{"compound": "an adatom of Au on free-standing monolayer 2H-WSe2", "method": "HSE", "remark": "such sites, shapes and spins missed their lab check", "height of the Au atom above the sheet's outer atomic plane (charge 0) [Å]": 2.37, "Bader charge of the Au atom (charge 0) [e]": -0.11, "net spin moment (charge -1) [μB]": 0.0, "distance from the Au atom to its nearest neighbour, Se (charge -1) [Å]": 2.97, "height of the Au atom above the sheet's outer atomic plane (charge -1) [Å]": 2.33, "Bader charge of the Au atom (charge -1) [e]": -0.45}
{"compound": "Au adatom on free-standing monolayer 2H-WS2", "method": "HSE", "remark": "such sites, shapes and spins missed their lab check", "height of the Au atom above the sheet's outer atomic plane (charge 0) [Å]": 2.39, "Bader charge of the Au atom (charge 0) [e]": -0.07, "net spin moment (charge -1) [μB]": 0.0, "distance from the Au atom to its nearest neighbour, S (charge -1) [Å]": 2.88, "height of the Au atom above the sheet's outer atomic plane (charge -1) [Å]": 2.27, "Bader charge of the Au atom (charge -1) [e]": -0.36}
{"compound": "adatom of Au on free-standing monolayer MoS2 (2H) under 2% biaxial compression", "method": "HSE", "remark": "such sites, shapes and spins missed their lab check", "height of the Au atom above the sheet's outer atomic plane (charge 0) [Å]": 2.38, "Bader charge of the Au atom (charge 0) [e]": -0.05, "net spin moment (charge -1) [μB]": 0.0, "distance from the Au atom to its nearest neighbour, S (charge -1) [Å]": 2.81, "height of the Au atom above the sheet's outer atomic plane (charge -1) [Å]": 2.21, "Bader charge of the Au atom (charge -1) [e]": -0.28}
{"compound": "single Au adatom on a freestanding 1T-HfS2 monolayer", "method": "HSE", "remark": "such sites, shapes and spins missed their lab check", "height of the Au atom above the sheet's outer atomic plane (charge -1) [Å]": 1.80, "Bader charge of the Au atom (charge -1) [e]": -0.33}